First-principles data

PBEsol ΔSCF on r2SCAN+rVV10 geometries predicts that a C atom (in a molecule with no bond to the surface; bonded to 3 H and C; one of 6 alike) of intact adsorbed Mo(NtBu)2(NMe2)2 on hydroxylated α-Al2O3(0001), with 15.3 bridging OH per nm² (coverage 0.73 per nm²) (remark: its lab check passed, but had no case like this) has a C 1s core ionization energy (relative to the vacuum level of the surface with no adsorbate, calibrated using one experimental peak) of 289.13 eV.
HSE06 ΔSCF on r2SCAN+rVV10 geometries gives a C atom (bonded to 3 F and C; C-F 1.33 to 1.36 Å, C-C 1.53 Å) of intact adsorbed hexafluoroacetylacetone (enol) on pristine GaAs(110) (adsorbed at an areal density of 0.74/nm²) (remark: its lab check passed, but had no case like this; less sure, as electrons probably drifted into a level that the hole pulls down) a C 1s core ionization energy (relative to the vacuum level of the surface with no adsorbate, calibrated using one experimental peak) of 297.01 eV.
HSE06 ΔSCF on r2SCAN+rVV10 geometries predicts that a C atom (in C4H10Ga; bonded to 3 H and C; 2.2 Å above the adsorbate-free surface's top heavy atom) of the adsorbed product of the step GaEt3 → GaEt2* + Et* on HfO2(-111) (monoclinic, clean surface) (adsorbed at an areal density of 0.76/nm²) (remark: its lab check passed, but had no case like this; the product may have lower forms) has a C 1s core ionization energy (relative to the vacuum level of the surface with no adsorbate, calibrated using one experimental peak) of 289.68 eV.
HSE06 ΔSCF on r2SCAN+rVV10 geometries predicts that a C atom (in a molecule with no bond to the surface; bonded to 3 H and C; C-C 1.51 Å; one of 3 alike) of intact adsorbed Zr(NEtMe)4 on OH-terminated α-cristobalite SiO2(101) bearing 4.9 single Si–OH groups per square nanometer (adsorbed at an areal density of 0.61/nm²) (remark: its lab check passed, but had no case like this; at best metastable, as a reacted form is lower) has a C 1s core ionization energy (relative to the vacuum level of the surface with no adsorbate, calibrated using one experimental peak) of 289.92 eV.
r2SCAN ΔSCF on r2SCAN+rVV10 geometries predicts that a C atom (in C5H7O2; bonded to H and 2 C) of reacted acetylacetone (enol) (split into C5H7O2 (on Si) and H (on N)) on pristine β-Si3N4(10-10) (adsorbed at an areal density of 0.76/nm²) (remark: its lab check passed, but had no case like this; other products may be lower; less sure, as electrons probably drifted into a level that the hole pulls down) has a C 1s core ionization energy (relative to the vacuum level of the surface with no adsorbate, calibrated using one experimental peak) of 290.65 eV.
PBEsol ΔSCF on r2SCAN+rVV10 geometries gives a C atom (in C5H4; bonded to H and 2 C, and to W of the surface; one of 2 alike) of the adsorbed product of the step C5H5* → C5H4* + H* (earlier: Cp is adsorbed alone) on bare W(110) (coverage 0.88 per nm²) (remark: its lab check passed, but had no case like this; the product may have lower forms) a C 1s core-level binding energy relative to EF (calibrated against one experimental peak) of 284.81 eV.
RPBE ΔSCF on r2SCAN+rVV10 geometries gives a C atom (in C2H5; bonded to 3 H and C) of the adsorbed product of the step AlEt3 → AlEt2* + Et* on pristine TiN(100) (adsorbed at an areal density of 0.86/nm²) (remark: its lab check passed, but had no case like this; the product may have lower forms) a C 1s core-level binding energy relative to EF (calibrated against one experimental peak) of 285.00 eV.
RPBE ΔSCF on r2SCAN+rVV10 geometries predicts that a C atom (in C9H24N3Ti; bonded to 3 H and N; C-N 1.44 Å) of reacted Ti(NEtMe)4 (split into C9H24N3Ti (on Si and Ti) and C3H8N (on Ti)) on bare, unpassivated (001) surface of the C54 polymorph of TiSi2 (adsorbed at an areal density of 0.64/nm²) (remark: its lab check passed, but had no case like this; the thin slab distorts; the surface is metastable, as it has a lower form; other products may be lower) has a C 1s core-level binding energy relative to EF (calibrated against one experimental peak) of 285.72 eV.
PBEsol ΔSCF on r2SCAN+rVV10 geometries predicts that a C atom (bonded to 3 H and C) of intact adsorbed EtOH on Pd(111) (clean surface) (adsorbed at an areal density of 0.95/nm²) has a C 1s core-level binding energy relative to EF (calibrated against one experimental peak) of 284.11 eV.
PBEsol ΔSCF on r2SCAN+rVV10 geometries predicts that a C atom (in C11H10Co2O5; bonded to 2 C and 2 Co) of the adsorbed product of the step CCTBA → CO* + C11H10Co2O5* (CCTBA dissociates at its Co-C bond) on Al(111) (clean surface) (adsorbed at an areal density of 0.91/nm²) (remark: its lab check passed, but had no case like this; the product may have lower forms; a charge-transfer final state, so the main line may lie higher) has a C 1s core-level binding energy relative to EF (calibrated against one experimental peak) of 284.47 eV.
r2SCAN ΔSCF on r2SCAN+rVV10 geometries predicts that a C atom (bonded to 3 H and C; one of 2 alike) of intact adsorbed Ru(EtCp)2 on bare Ge(100), with buckled dimers (p(2×2)) (coverage 0.78 per nm²) (remark: its lab check passed, but had no case like this; partly dissociated, with a bond stretched by over 18%) has a C 1s core ionization energy (relative to the vacuum level of the surface with no adsorbate, calibrated using one experimental peak) of 289.99 eV.
HSE06 ΔSCF on r2SCAN+rVV10 geometries gives a C atom (in C5H3F6O2; bonded to 2 C and O) of reacted hexafluoroacetylacetone (enol) (turned into C5H3F6O2 (with H from the slab, on Si)) on Si(110) with a full monolayer of H, one bound to each top Si atom (adsorbed at an areal density of 0.80/nm²) (remark: its lab check passed, but had no case like this; other products may be lower; less sure, as electrons probably drifted into a level that the hole pulls down) a C 1s core ionization energy (relative to the vacuum level of the surface with no adsorbate, calibrated using one experimental peak) of 291.92 eV.
r2SCAN ΔSCF on r2SCAN+rVV10 geometries gives a C atom (in C2H5; bonded to 2 H and C, and to Ge of the surface) of reacted GaEt3 (split into C4H10ClGa (with Cl from the slab, on Cl) and C2H5 (on Ge)) on Si0.5Ge0.5(100)-(2×1) slab whose dimer atoms each carry one Cl (adsorbed at an areal density of 0.82/nm²) (remark: its lab check passed, but had no case like this; one random arrangement of the alloy; other products may be lower) a C 1s core ionization energy (relative to the vacuum level of the surface with no adsorbate, calibrated using one experimental peak) of 289.46 eV.
r2SCAN ΔSCF on r2SCAN+rVV10 geometries predicts that a C atom (in C12H9Co2O6; bonded to C and 2 Co, and to 2 Ru of the surface) of reacted dicobalt hexacarbonyl tert-butylacetylene (split into C12H9Co2O6 (on O and Ru) and H (on Ru)) on Ru(0001)-p(2×2)-O (θ = 1/4, hcp sites) (adsorbed at an areal density of 0.57/nm²) (remark: its lab check passed, but had no case like this; other products may be lower) has a C 1s core-level binding energy relative to EF (calibrated against one experimental peak) of 283.92 eV.
r2SCAN ΔSCF on r2SCAN+rVV10 geometries predicts that a C atom (in C7H9; bonded to H and 2 C, and to Ir of the surface; one of 2 alike) of the adsorbed product of the step Ru(EtCp)2 → Ru(EtCp)* + EtCp* on Ir(111), with a quarter layer of O in fcc hollows (2×2) (coverage 0.98 per nm²) (remark: its lab check passed, but had no case like this; the product may have lower forms) has a C 1s core-level binding energy relative to EF (calibrated against one experimental peak) of 283.65 eV.
PBEsol ΔSCF on r2SCAN+rVV10 geometries predicts that a C atom (bonded to 3 H and N; one of 8 alike) of intact adsorbed Sn(NMe2)4 on clean NiSi(010) slab (Miller indices referred to the Pnma cell with b shortest) (adsorbed at an areal density of 0.44/nm²) (remark: its lab check passed, but had no case like this; the thin slab distorts; the surface is metastable, as it has a lower form; at best metastable, as a reacted form is lower; a charge-transfer final state, so the main line may lie higher) has a C 1s core-level binding energy relative to EF (calibrated against one experimental peak) of 285.21 eV.
HSE06 ΔSCF on r2SCAN+rVV10 geometries gives a C atom (bonded to O and Mo; one of 5 alike) of intact adsorbed Mo(CO)6 on hydroxylated wurtzite ZnO(0001) with a bridging OH density of 5.6 × 10¹⁴ cm⁻² (adsorbed at an areal density of 0.92/nm²) (remark: its lab check passed, but had no case like this; the slab has an unscreened polarization field; the slab's own field lowers the top's lines by roughly 0.2 eV against the substrate's; a bond of the surface opens) a C 1s core ionization energy (relative to the vacuum level of the surface with no adsorbate, calibrated using one experimental peak) of 290.14 eV.
PBEsol ΔSCF on r2SCAN+rVV10 geometries gives a C atom (bonded to 3 H and N; C-N 1.44 Å; one of 2 alike) of intact adsorbed Hf(NMe2)4 on hydroxylated MgO(111) surface with 13.1 bridging OH groups per nm² (adsorbed at an areal density of 1.09/nm²) (remark: its lab check passed, but had no case like this) a C 1s core ionization energy (relative to the vacuum level of the surface with no adsorbate, calibrated using one experimental peak) of 288.52 eV.
r2SCAN ΔSCF on r2SCAN+rVV10 geometries gives a C atom (bonded to H and 2 C, and to Ru of the surface; one of 4 alike) of intact adsorbed (benzene)(1,3-cyclohexadiene)ruthenium on pristine RuAl(110) (adsorbed at an areal density of 1.00/nm²) (remark: its lab check passed, but had no case like this; partly dissociated, with a bond stretched by over 18%; at best metastable, as a reacted form is lower) a C 1s core-level binding energy relative to EF (calibrated against one experimental peak) of 283.94 eV.
r2SCAN ΔSCF on r2SCAN+rVV10 geometries predicts that a C atom (bonded to 3 H and C; one of 4 alike) of intact adsorbed SiH2(NEt2)2 on Cu(111) (clean surface) (adsorbed at an areal density of 0.67/nm²) (remark: its lab check passed, but had no case like this; the hole is probably overscreened in this small cell; a charge-transfer final state, so the main line may lie higher) has a C 1s core-level binding energy relative to EF (calibrated against one experimental peak) of 285.35 eV.
HSE06 ΔSCF on r2SCAN+rVV10 geometries gives a C atom (bonded to 3 H and In; C-In 2.16 Å) of intact adsorbed InMe3 on ZrO2(-111) (monoclinic, clean surface) (adsorbed at an areal density of 0.75/nm²) (remark: its lab check passed, but had no case like this) a C 1s core ionization energy (relative to the vacuum level of the surface with no adsorbate, calibrated using one experimental peak) of 288.36 eV.
HSE06 ΔSCF predicts that an added C atom (bonded to 3 H at 1.08 to 1.09 Å and 1 O at 1.42 Å; 4.8 Å into the amorphous SiO2 from the interface) at an O dangling bond (backed by one Si) with added CH3 (charge 0; 4.8 Å into the amorphous SiO2 from the interface) in a stack of Si(001) with an overlayer of SiO2 (remark: atoms' shifts narrowly missed their lab check; one small model of the interface) has a C 1s peak position in binding energy (zero at the Si VBM, one-point experimental calibration) of 285.85 eV.
RPBE ΔSCF on r2SCAN+rVV10 geometries gives a C atom (bonded to 3 H and C) of intact adsorbed BuSH on bare Co(0001) (coverage 1.19 per nm²) (remark: its lab check passed, but had no case like this; at best metastable, as a reacted form is lower; the hole is probably overscreened in this small cell) a C 1s core-level binding energy relative to EF (calibrated against one experimental peak) of 284.97 eV.
r2SCAN ΔSCF on r2SCAN+rVV10 geometries predicts that a C atom (in CO; bonded to O, and to Pt of the surface) of reacted Mo(CO)6 (split into C5MoO5 (on Pt) and CO (on Pt)) on Pt(111) (clean surface) (adsorbed at an areal density of 0.94/nm²) (remark: its lab check passed, but had no case like this; other products may be lower) has a C 1s core-level binding energy relative to EF (calibrated against one experimental peak) of 286.64 eV.